Calculations on the Pt-Ni-Al compound PtNi3Al4 (R3) with DFT-PBEsol yield a mean atomic volume of 12.7 Å3/atom.
With DFT-PBEsol, we obtain for Ge2SeTe (Cm) (remark: doubtful) an effective mass of electrons of 0.19 m_e.
Calculations on Ag2GaAlO4 (silver gallium aluminum oxide) (C2/m) (at p = 15 GPa) with DFT-PBEsol yield a unit-cell parameter a of 11.47 Å, a lattice parameter b of 2.829 Å, a lattice constant c of 4.933 Å, a density ρ of 7.827 g/cc, an average nearest-neighbor distance of 2.027 Å and a smallest first-neighbour distance of oxygen of 1.889 Å.
Calculations on B2 CoAl (Pm-3m) (-1% biaxial strain in the (001) plane) with EAM (force field) yield a mean atomic volume of 13.1 Å3/atom.
With optB88-vdW, we obtain for LiCuIn2S4 (lithium copper indium sulfide) (I-4) a computed minimum direct energy gap of 0.708 eV.
Calculations on Re2S3Te (Imm2) (on the lattice of W2S3Te) with PBE+D3(BJ) yield a density of electronic states g(E) within roughly 0.4 eV on either side of the Fermi level of 0.588 states/eV per atom.
Calculations on rock salt caesium bromide (Fm-3m) with DFT-r2SCAN yield a mean atomic volume of 49.0 Å3/atom.
Calculations on CaSrO4 (calcium strontium oxide) (I422) (uniaxial strain ε = +1.5% along [001]) with vdW-DF2 (remark: without LO-TO splitting) yield an ω_max(Γ) of 732 cm-1.
With PBE+D3(BJ), we obtain for NbW3S2Se6 (Cm) a mean atomic volume of 19.5 Å3/atom.
With DFT-PBEsol, we obtain for Ga3PNSb (P3m1) a formation energy from the elements of -0.02 eV per atom.
With PBE0@PBE, we obtain for TaNbO5 (tantalum niobium oxide) (Pmc21) (-2.25% equibiaxial strain in (001)) a computed minimum direct energy gap of 5.416 eV.
With GW (G₀W₀@PBE), we obtain for periclase (magnesium monoxide) (uniaxial strain ε = -1.5% along [110]) a computed minimum direct energy gap of 6.957 eV. As measured, unstrained MgO (cubic, Fm-3m) has a band gap of 7.5 eV.